Calculated properties

formula & symmetry & system & theory & remark & result \\
\hline
gaseous AsFBr2 & - & name: dibromofluoroarsine & binary-encounter-Bethe (BEB) theory on G0W0 levels//ωB97X-D3(BJ) & not checked against measurements & electron-impact ionization rate coefficient (Maxwellian electrons, kT = 2 eV) 3.3e-16 m³/s; electron-impact ionization rate coefficient (Maxwellian electrons, kT = 3 eV) 2.9e-15 m³/s; electron-impact ionization rate coefficient (Maxwellian electrons, kT = 5 eV) 1.9e-14 m³/s; electron-impact ionization rate coefficient (Maxwellian electrons, kT = 10 eV) 9.5e-14 m³/s \\
product complex of the gas-phase abstraction Cu(acac)2 + O → Cu(CH3C(O)CHC(CH2)O)(acac) + OH & - & quartet; acac: acetylacetonate & PBE0-D3(BJ)//ωB97X-D3(BJ) & not checked against measurements & enthalpy at 298 K relative to the separated reactants -77.6 kJ/mol \\
bare amorphous InGaZnO4 & - & etch step Cl2(g) → Cl (on 1 O) + Cl (on 1 Zn) (Cl2 breaking its Cl-Cl bond), 1.16 nm² cell & r2SCAN+rVV10 & not checked against measurements; one patch of a glass that a learned potential made; the molecule's bond ends only stretched, and its full parting wasn't followed & reaction energy (from the separated reactants to the product) -1.28 eV \\
sub-surface interstitial H below Ni(111) in its ferromagnetic state & - & weakest-bound of 5 H_ads per cell (10.5 nm⁻²) taken to its lowest-energy site with depth between 2.15 and 4.3 Å, the rest remaining H_ads & rev-vdW-DF2 & - & vibrational frequency of H in the fixed host (lowest of three modes) 807 cm⁻¹; vibrational frequency of H in the fixed host (middle of three modes) 815 cm⁻¹; vibrational frequency of H in the fixed host (highest of three modes) 826 cm⁻¹ \\
amorphous In-Ga-Zn oxide (In:Ga:Zn = 2:1:3) & - & O atom (of a hydroxyl; neighbours Ga at 2.04 Å (which has 5 O), Zn at 2.17 Å (6 O), In at 2.36 Å (5 O); H at 0.972 Å; 0.97 Å from the defect) at interstitial H (charge +1; as a hydroxyl; nearest metals Ga at 2.5 Å, In at 2.5 Å, Ga at 2.8 Å, Zn at 2.9 Å and In at 2.9 Å), 1 eV broadening, energy scale calibrated to ZnO's measured peak & r2SCAN with half a core hole & such values missed their lab check; a learned potential made the glass & onset of the O K-edge absorption (where the cross-section reaches 0.25 Mb) 533.58 eV; centroid of the O K-edge absorption (over 528 to 548 eV) 539.95 eV; peak energy of the O K-edge absorption (1st of 3 peaks) 534.7 eV; peak energy of the O K-edge absorption (2nd of 3 peaks) 537.2 eV; peak energy of the O K-edge absorption (3rd of 3 peaks) 541.9 eV \\
aqueous cleavage of the Ge-O bond of Ge(GeH3)2(OH)-OGeH3 (a cluster model of germanium's native oxide) by F⁻ & - & associative pathway, 3 additional explicit waters, etchant concentration 1 mol/L & LC-ωPBE-D3(BJ)/SMD//B3LYP-D4 & this method missed its lab check; the change with temperature is unreliable & log10 of the Eyring rate per bond in s⁻¹ (80 °C, 1 mol/L of etchant) -1.3 \\
reaction Ta(CH3NCH2)(N(CH3)2)4* → Ta(N(CH3)2)4* + CH3NCH2* on N-terminated ε-TaN(10-11) & - & - & harmonic transition-state theory on rev-vdW-DF2 & this method missed its lab check on barriers & log10 of the forward rate constant in s⁻¹ (200 °C) 10.5; log10 of the forward rate constant in s⁻¹ (300 °C) 11.0; log10 of the forward rate constant in s⁻¹ (400 °C) 11.3; log10 of the backward rate constant in s⁻¹ (300 °C, per site at unit coverages) -8.5 \\
baddeleyite-type HfO$_{2}$ & - & Y atom occupying a Hf lattice site neighboring a Nb atom occupying a Hf lattice site ($\mathrm{Y_{Hf}}$–$\mathrm{Nb_{Hf}}$), lowest formation energy configuration for each q & HSE06 & the supercell may bias an open shell's anisotropy; not checked against measurements & change in formation energy at a hydrostatic volume change of -1.5% (charge -1, Fermi level at the valence band top) 108 meV; change in formation energy at a hydrostatic volume change of +1.5% (charge -1, Fermi level at the valence band top) -97 meV; change in formation energy at -2% biaxial strain in the (001) plane (charge -1, Fermi level at the valence band top) 263 meV; change in formation energy at +2% biaxial strain in the (001) plane (charge -1, Fermi level at the valence band top) -239 meV; change in formation energy at -1% strain under uniaxial stress along [100] (charge -1, Fermi level at the valence band top) 71 meV; change in formation energy at +1% strain under uniaxial stress along [100] (charge -1, Fermi level at the valence band top) -73 meV \\
O vacancy near the SiO$_{2}$/Al$_{0.25}$Ga$_{0.75}$N interface, polar faces of Al$_{0.25}$Ga$_{0.75}$N & - & 3.0 Å into the amorphous SiO2 from interface 1, the metal face, (0001), of Al0.25Ga0.75N against SiO2, total charge 0, reaction: Si-Si + a free H atom → Si• + H-Si, or a bridge of H & r2SCAN & one path at one site in one model; not checked against measurements & energy of the initial state relative to the neutral site alone and a free H atom -0.06 eV; energy of the transition state relative to the neutral site alone and a free H atom 0.09 eV; energy of the final state relative to the neutral site alone and a free H atom -0.75 eV \\
S diffusion along the Σ9 (221)[1-10] symmetric tilt grain boundary in fcc Rh & - & - & PBEsol & the same calculation in r2SCAN missed its lab check & segregation energy from its most stable site in bulk Rh (negative if bound) -1.70 eV \\
O$_{2}$ on Ru(10-15) in the presence of preadsorbed acac (1.8 ligands/nm²) & - & 1.69 nm² cell, acac: acetylacetonate & rev-vdW-DF2 & this method missed its lab check on clean surfaces; an adsorbed state may be short-lived; only a state on top of the layer, and a chemisorbed one may have been missed; it may split as it lands & adsorption energy (negative if bound) -0.14 eV \\
third intermediate in the aqueous cleavage of the Si-N bond of Si(NHSiH3)2(NH2)-NHSiH3 (a cluster model of silicon nitride) by F⁻ with NH4⁺ & - & 3 further explicit waters, etchant at 1 mol/L, its parts already together, associative path; at this point: adduct & ωB97M-V/SMD//B3LYP-D4 & - & Si-N Wiberg bond order (bond to the leaving group) 0.42; intrinsic atomic orbital charge on the central Si 1.74 e; intrinsic atomic orbital charge on the leaving N -0.96 e; Si-F Wiberg bond order (new bond) 0.45 \\
oxygen-assisted abstraction Mo(CH$_{2}$CHCH$_{2}$)$_{4}$* + O* → Mo(CH$_{2}$CHCH$_{2}$)$_{3}$(CH$_{2}$CHCH)* + OH* on Mo(110) precovered with 9.1 O per nm² & - & periodic surface cell of 1.75 square nanometres & optB88-vdW//rev-vdW-DF2 & the same calculation in rev-vdW-DF2 missed its lab check on clean surfaces' barriers & activation barrier from the separately adsorbed reactants 1.62 eV \\
amorphous ternary oxide containing indium and zinc in a mole ratio of 1 to 5 & - & O atom (neighbours Zn at 2.04 Å (which has 4 O), Zn at 2.06 Å (4 O), Zn at 2.07 Å (4 O), In at 2.36 Å (6 O), In at 2.52 Å (6 O)), pristine structure from quench run 5, 1 eV line broadening, absolute energy scale set by the measured peak of ZnO & r2SCAN with half a core hole & such values missed their lab check; a learned potential made the glass & onset of the O K-edge absorption (where the cross-section reaches 0.25 Mb) 531.48 eV; centroid of the O K-edge absorption (over 528 to 548 eV) 538.20 eV; peak energy of the O K-edge absorption (1st of 2 peaks) 533.3 eV; peak energy of the O K-edge absorption (2nd of 2 peaks) 537.8 eV \\
bare α-Al2O3(0001) & - & ligand transfer O* + BF3 → O-BF2* + F*, which hands F to a top Al atom (originally bonded to 3 O), 1.37 nm² cell & RPBE//r2SCAN+rVV10 & not checked against measurements; other bonds change too & reverse barrier 0.84 eV \\
InAl$_{3}$As$_{4}$ & #215 & interstitial Li ($\mathrm{Li_{i}}$), ordered structure, atoms exchanged with the bulk elements & HSE06 & a lower state may be missing; not checked against measurements & formation energy with Fermi level in mid gap -0.43 eV; most stable charge with Fermi level in mid gap 1 e; formation energy with Fermi level at valence band top (charge +1) -1.51 eV \\
interstitial oxygen near the interface between amorphous HfO$_{2}$ and the underlying amorphous SiO$_{2}$ & - & amorphous HfO$_{2}$ layer, 3.4 Å away from interface 2, bonded to 2 oxygen when the charge is +2 and to 4 hafnium when it is -2 & TASK & one site in one model; a metastable level in HSE06; the same calculation in HSE06 missed its lab check & transition level above valence band of amorphous HfO2 (0/-1) 1.85 eV \\
thermal ALD of ZrAl3 on Al-terminated D023-ZrAl3(110) from ZrI4, then Al(CH3)2Cl, then H2 & - & doses: 10 Pa for 2 s then 100 Pa for 10 s then 100 Pa for 10 s, with 5 s purges & a mean-field microkinetic model on RPBE//rev-vdW-DF2 (worse than guessing on published processes) & this model missed its lab check; saturation is unsure, as dense layers rebuild the surface; no growth of ZrAl3, with solid ZrC favoured; that may be false, as this functional puts deposition too far uphill & net Al growth per cycle (200 °C) -0.0051 atoms/nm²; net Zr growth per cycle (200 °C) 0.00 atoms/nm² \\
zinc-blende ZnS & - & S vacancy defect neighboring a Cl atom occupying a S lattice site ($\mathrm{Vac_{S}}$–$\mathrm{Cl_{S}}$), lowest formation energy configuration for each q & HSE06 & not checked against measurements & change in formation energy at a hydrostatic volume change of -1.5% (charge +1, Fermi level at the valence band top) -53 meV; change in formation energy at -2% biaxial strain in the (001) plane in the most favourable orientation (charge +1, Fermi level at the valence band top) -56 meV; change in formation energy at +2% biaxial strain in the (001) plane in the most favourable orientation (charge +1, Fermi level at the valence band top) 73 meV; change in formation energy at -1% strain under uniaxial stress along [110] in the most favourable orientation (charge +1, Fermi level at the valence band top) -15 meV; change in formation energy at +1% strain under uniaxial stress along [110] in the most favourable orientation (charge +1, Fermi level at the valence band top) 7 meV \\
rock-salt MgO & - & O vacancy defect neighboring a N atom occupying an O lattice site ($\mathrm{Vac_{O}}$–$\mathrm{N_{O}}$), charge +2, spin 1/2, about C2 symmetry, nucleus: O with 6 Mg at 2.09 to 2.12 Å, 3.03 Å from the atom with the most spin, mean of 2 alike & DD-PBE0 on HSE06 geometries & - & isotropic ¹⁷O hyperfine coupling a -2.98 MHz; axial ¹⁷O hyperfine coupling b (A∥ = a + 2b) -2.50 MHz; quadrupole coupling eQVzz/h of ¹⁷O -0.18 MHz; net spin on the atom (in its Voronoi cell) 0.012 electrons \\
4H-SiC & P63mc & N on C's site next to Ti on Si's site, 4H polytype, charge +1, on the C site with 4 Si at 1.88 to 1.90 Å and the Si site with 4 C at 1.88 to 1.89 Å & r2SCAN & - & Bader charge of Si (mean over 2 atoms 3.3 Å from the defect's centre) 2.73 e; Bader charge of C (mean over 2 atoms 3.6 Å from the defect's centre) -2.74 e; Bader charge of C (mean over 2 atoms 3.8 Å from the defect's centre) -2.73 e \\
CHC adsorbed on Ir(111) precovered with 3.9 C per nm² & - & 1.03 nm² cell & RPBE//rev-vdW-DF2 & the same calculation in rev-vdW-DF2 missed its lab check on clean surfaces; the layer rearranges into a higher form than its reference, and a lower one may exist; the search may have missed a lower arrangement of the layer & formation energy (against CH4(g) and H2(g)) 3.93 eV; change in adsorption energy from the clean surface (positive if weaker) 0.72 eV \\
CaF$_{2}$ & #225 & Y atom occupying a Ca lattice site neighboring a Na atom occupying a Ca lattice site ($\mathrm{Y_{Ca}}$–$\mathrm{Na_{Ca}}$), lowest formation energy configuration for each q & HSE06 & the supercell may bias an open shell's anisotropy; not checked against measurements & slope of the formation energy with tensile biaxial strain in the (001) plane (charge +1, Fermi level at the valence band top, minimum over orientations) -64 meV/%; slope of the formation energy with tensile biaxial strain in the (001) plane (charge +1, Fermi level at the valence band top, maximum over orientations) 5 meV/%; slope of the formation energy with tensile strain under uniaxial stress along [110] (charge +1, Fermi level at the valence band top, minimum over orientations) -21 meV/%; slope of the formation energy with tensile strain under uniaxial stress along [110] (charge +1, Fermi level at the valence band top, maximum over orientations) 1 meV/% \\
cubic Y$_{2}$O$_{3}$ & - & interstitial H neighboring a Zr atom occupying an Y lattice site ($\mathrm{H_{i}}$–$\mathrm{Zr_{Y}}$), charge 0, C1 symmetry, local vibrational mode: the 3rd highest of 3 & RPBE at r2SCAN's lattice & - & harmonic wavenumber 928 cm-1 \\